At the HSEsol level, a freestanding sheet of AlLiP2S6 in C2/c, monoclinic (1L nanosheet) shows a calculated band gap E_g of 3.93 eV. At the HSEsol level, Ta11CdSe24 in P31m shows a density of states within about 0.4 eV of the Fermi energy of 0.473 states/eV per atom.